[rev-vdW-DF2] CH2C* dissociation into CH2* and C* on the Co/Si-terminated CoSi2(110) surface (remark: not checked against measurements): reaction energy E_rxn, non-interacting separate adsorbates = 0.15 eV
[RPBE//rev-vdW-DF2] cleavage of AlFI2* into AlFI* + I* on a D0₂₃ ZrAl3(110) slab terminated by Al (remark: this method puts whole depositions too far uphill): reaction energy E_rxn, non-interacting separate adsorbates = -0.08 eV
[optB88-vdW//rev-vdW-DF2] reaction Ir(CH2CH)(acac)* → Ir(acac)* + CH2CH* on Ir(100), acac: acetylacetonate (remark: this method puts whole depositions too far uphill): reaction energy E_rxn, non-interacting separate adsorbates = -0.19 eV
[RPBE//rev-vdW-DF2] the reaction BH3* + Cl* → BH2* + HCl* on Mo(321) precovered with 7.2 Cl per nm², 1.11 nm² cell (remark: not checked against measurements; the layer rearranges into a higher form than its reference, and a lower one may exist): reaction energy E_rxn, non-interacting separate adsorbates = 1.14 eV